crystal & symmetry & case & method & remark & result \\
\hline
A-La$_{2}$O$_{3}$ & - & $\mathrm{Co_{La}}$ defect, net spin 3 μB at charge -1 and 2 μB at charge -2, in a metastable form at charge -1 & HISS & it has rearranged away from the named sites & mass-weighted displacement ΔQ between the charge states (-1/-2) 4.19 amu^½ Å; largest displacement of an atom between the charge states (-1/-2) 0.37 Å \\
reaction RuCp2(g) + [AlH(CH3)2]3(g) → RuAl(s) + 2 Al(CH3)3(g) + 2 CpH(g) + 1/2 H2(g) & - & - & rev-vdW-DF2 & this method missed its lab check, putting depositions too far uphill & electronic reaction energy 0.05 eV \\
VN & P-6m2 & Pd on N's site & RPBE on r²SCAN geometries & not checked against measurements & solution energy (against bulk Pd and N2) 8.83 eV \\
product complex (PC) of the gas-phase ligand-exchange reaction IrF$_{6}$ + Al(N(CH$_{3}$)$_{2}$)3 ⟶ Ir(N(CH$_{3}$)$_{2}$)F$_{5}$ + Al(N(CH$_{3}$)$_{2}$)2F & - & quartet & ωB97X-D3(BJ) & spin-contaminated & Ir-F distance (bond that the reaction breaks) 4.07 Å; Ir-F Mayer bond order (bond that the reaction breaks) 0.00; Al-N distance (bond that the reaction breaks) 4.06 Å; Al-N Mayer bond order (bond that the reaction breaks) 0.00; Ir-N distance (bond that the reaction forms) 1.88 Å; Ir-N Mayer bond order (bond that the reaction forms) 1.19 \\
amorphous In-Ga oxide (In:Ga = 2:1) & - & In atom (bonded to 7 O; to 6 O without the defect; 3.53 Å from the defect) at an O vacancy holding one H (charge +1; as H on metal; the missing O was bonded to 1 In and 2 Ga; nearest metals In at 1.6 Å, Ga at 1.9 Å, Ga at 3.2 Å, In at 3.2 Å and Ga at 3.3 Å) & HSE06 on r²SCAN geometries & such values missed their lab check, which had only other elements; a learned potential made the glass; includes a lasting rearrangement of the glass & quadrupole coupling C_Q of ¹¹⁵In 135 MHz \\
theta-Al2O3 & C2/m & N on O's site next to a vacancy of Al, charge -3, spin 1/2, on the Al site with 4 O at a mean 1.77 Å and the O site with 3 Al at a mean 1.83 Å, about Cs symmetry, nucleus: Al with 6 O at 1.80 to 2.08 Å, part of the defect, 6.52 Å from the atom with the most spin & HSE & the isotropic part lacks core polarization & isotropic ²⁷Al hyperfine coupling a 0.01 MHz; axial ²⁷Al hyperfine coupling b (A∥ = a + 2b) 0.07 MHz \\
bilayer of GaSe-type In2SSe (S-In-In-Se from the bottom) on InSe with its upper layer shifted 7/12 of the cell's long diagonal from AbbA AccA stacking & - & sites lettered from the bottom, anions in capitals, strained to a common lattice, AbbA BaaB is at 1/3 & r²SCAN+rVV10 & not checked against measurements & energy relative to AbbA BaaB stacking 13.42 meV per unit cell; interlayer spacing between the facing atomic planes 3.121 Å; electrostatic potential step (vacuum above minus below) 144.1 mV \\
Ni$_{2}$Si & Pnma & sodium diffusion by exchange with a vacancy, on Ni's site, paired with a vacancy of Ni, axes b < a < c & r²SCAN & this method missed its lab check & activation energy of diffusion at a fixed vacancy concentration 1.22 eV \\